Computed values

## monoclinic iron diiodide (FeI₂) (C2/m)
r2SCAN+U+rVV10 results
mean atomic volume: 32 Å³/atom

## orthorhombic potassium copper sulfide KCuS (Pnma)
r2SCAN+rVV10 results
mean atomic volume: 29 Å³/atom

## orthorhombic BeSiP₂ (Pna2₁)
r²SCAN results
mean atomic volume: 17 Å³/atom

## LiY4RhSi4 (P21/m)
r²SCAN results
mean atomic volume: 20 Å³/atom

## tetragonal rubidium molybdenum bromide Rb₂MoBr₆ (I4/mmm)
r2SCAN+rVV10 results
mean atomic volume: 32 Å³/atom

## tetragonal lithium tantalum molybdenum oxide LiTaMoO₆ (P4₂nm)
r2SCAN+rVV10 results
mean atomic volume: 11 Å³/atom

## tetragonal zinc indium aluminum telluride ZnInAlTe₄ (I4̄)
r2SCAN+rVV10 results
mean atomic volume: 32 Å³/atom

## orthorhombic Bi₂InO₃I₃ (Pmmn)
r2SCAN+rVV10 results
mean atomic volume: 24 Å³/atom